DFT results

CuYAs₂ (100) (space group P4/nmm) (film thickness 7.7 Å) was studied in DFT-LDA, where its vacuum work function equals 4.24 eV.

Within DFT-LDA, CoOsSb₄ (110) (space group P2/m) (film thickness 5.6 Å) is found to have a vacuum work function of 4.43 eV.

WGeSi (001) (space group C2/m) (film thickness 6.0 Å) was studied in GGA-PBE, where its vacuum work function equals 4.66 eV.

Within rev-vdW-DF2, a (100) film of WTaGe₂Si₂ (film thickness ~8 Å, plane indexed on the ordered lattice, Zr replacing the outermost Ge atoms) is found to have a vacuum work function of 3.33 eV.

Within GGA-PBE, the (010) surface of NiCu5 (space group C2/m) (15.1 Å film) is found to have a vacuum work function of 4.53 eV.

Within DFT-LDA, PtHfSi₂ (010) (space group Pmc2₁) (film thickness 20.4 Å) is found to have a vacuum work function of 3.16 eV.

Within PBE+D3(BJ), a (10-11) film of magnesium metal (approximately 11 Å thick, with Cd on the outermost Mg sites) is found to have a vacuum work function of 3.80 eV.

Experimentally, Pd (Fm-3m) has a work function of 4.96 eV (298 K, photoelectric). The (001) surface of Pd (space group Fm-3m) (11.7 Å film) was studied in r²SCAN, where its vacuum work function equals 5.09 eV.

Within rev-vdW-DF2, a sheet of Sn₃TaSe₈ (space group C2/m) (1-layer slab) is found to have a vacuum work function of 5.82 eV.

Within GGA-PBE, the (010) surface of Pt2SSe2Te (space group Cm) (5.7 Å film) is found to have a vacuum work function of 5.20 eV.

HfTiCN (112̄0) (space group R3m) (film thickness 7.8 Å) was studied in r²SCAN, where its vacuum work function equals 3.18 eV.

Ni₄Co (001) (space group C2/m) (film thickness 5.2 Å) was studied in r²SCAN, where its vacuum work function equals 4.56 eV.

Within GGA-PBE, a (101) film of PtPd (parent-cubic {111} orientation, thickness of about 11 Å, with replacement of the outermost palladium by gold) is found to have a vacuum work function of 5.49 eV.

WHfC (112̄0) (space group P3m1) (film thickness 4.6 Å) was studied in GGA-PBEsol, where its vacuum work function equals 3.58 eV.

Ti₂CN (101̄0) (space group R3̄m) (film thickness 4.4 Å) was studied in GGA-PBE, where its vacuum work function equals 4.21 eV.

Experiment gives Cr (Im-3m) a work function of 4.4 eV (photoelectric). bcc chromium metal (001) (film thickness 4.2 Å) was studied in GGA-PBEsol (remark: doubtful), where its vacuum work function equals 3.84 eV.